Calculated properties

amorphous SiO2 with 4.1 Si-CH3 per nm², band of the rock of CH3 bonded to Si (the lower in wavenumber of 2 such; 2 modes per cell), simulation cell of 1.5 nm² by r²SCAN+rVV10 (remark: such values missed their lab check in r2SCAN+rVV10; one small patch, and a learned potential made the glass) => harmonic vibrational frequency of the band's lowest mode 703 cm^-1, highest harmonic frequency in the band 737 cm^-1
amorphous oxide of Ga and Zn in the atomic ratio 1:5, O atom (bonded to 4 Zn; 3.86 Å from the defect) at interstitial H (charge -1; as a hydroxyl; nearest metals Zn at 2.4 Å, Zn at 2.4 Å, Zn at 2.4 Å, Ga at 2.9 Å and Zn at 2.9 Å) by HSE06 on r²SCAN geometries (remark: such values missed their lab check; a learned potential made the glass; metals trap two of the electrons, and in HSE06 such forms are almost never as stable as charge +1) => C_Q (e²qQ/h) of ¹⁷O -1.68 MHz
electron-induced cleavage of a free TiCl(OH) molecule into neutral TiCl, the OH⁺ fragment ion and 2 outgoing electrons by B2GP-PLYP-D3(BJ)//ωB97X-D3(BJ) (remark: not checked against measurements) => thermochemical threshold E<sub>th</sub>(0 K) 18.27 eV
amorphous phase of In-Ga-Zn-O with 1:3:2 cation stoichiometry, Ga atom (bonded to 4 O at 1.83 to 1.93 Å), quenched, defect-free, sample ID 2 by r²SCAN with semicore states (remark: such values missed their lab check; a learned potential made the glass) => C_Q (e²qQ/h) of ⁷¹Ga 18.7 MHz
As dangling bond (back-bonded to two Ga and one In) near the Al<sub>2</sub>O<sub>3</sub>/In<sub>0.5</sub>Ga<sub>0.5</sub>As(110) interface, 0.6 Å into the In0.5Ga0.5As from interface 1, the upper (110) face of In0.5Ga0.5As against Al2O3, Fermi level at the VBM of In0.5Ga0.5As, against H2 molecules by r²SCAN (remark: one site in one model; the defect moves or rebonds away from this site; a charge may be bound only by the small cell; not checked against measurements) => defect formation energy from the H-passivated site, charge state 0 -0.25 eV
Si(110) surface with each topmost Si atom bonded to one H atom, etch step (*Si)(*SiH)2SiH + H2O(g) + H2O(g) → (*Si)(*SiH)SiH(OH) + *SiH2 + H2O(g) (H2O breaking the Si-Si chain bond, with a second H2O as the proton's relay), in-plane cell area of 1.25 nm² by HSE06-D3(BJ)//r²SCAN+rVV10 (remark: its k-points omit Γ, so the gap may be too wide) => computed pre-reaction bandgap of the thin slab with surface states 2.51 eV, position of the slab's highest filled level prior to reaction, with the vacuum level set to zero -5.54 eV, lowest unoccupied level of the slab relative to the vacuum level before reaction -3.03 eV, computed transition-state bandgap of the thin slab with surface states 2.29 eV, computed electronic gap of the thin product slab (surface states included, no gas-phase products present) 2.49 eV, highest occupied eigenvalue of the reacted slab, referenced to the vacuum level, with no gas-phase products present -5.67 eV
an isolated pair of neutral He and Li atoms, lowest electronic state found, relative to the separate atoms by scalar-relativistic r²SCAN (remark: not checked against measurements) => interaction energy ΔE<sub>int</sub> at 0.6 Å 22.66 eV, interaction energy ΔE<sub>int</sub> at 0.7 Å 14.04 eV, interaction energy ΔE<sub>int</sub> at 0.8 Å 8.736 eV, interaction energy ΔE<sub>int</sub> at 0.9 Å 5.467 eV, interaction energy ΔE<sub>int</sub> at 1 Å 3.457 eV, interaction energy ΔE<sub>int</sub> at 1.1 Å 2.225 eV
amorphous phase of In-Ga-Zn-O with 1:1:2 cation stoichiometry, O atom (bonded to 1 In, 1 Ga and 3 Zn; to 1 Ga and 3 Zn without the defect; 3.08 Å from the defect) at an O vacancy (charge +2; the missing O was bonded to 2 Ga and 1 Zn; nearest metals Ga at 1.7 Å, Zn at 1.9 Å, Ga at 1.9 Å, Zn at 3.3 Å and In at 3.3 Å) by HSE06 on r²SCAN geometries (remark: such values missed their lab check; a learned potential made the glass; the structure isn't a minimum in HSE06; includes a lasting rearrangement of the glass) => C_Q (e²qQ/h) of ¹⁷O 1.84 MHz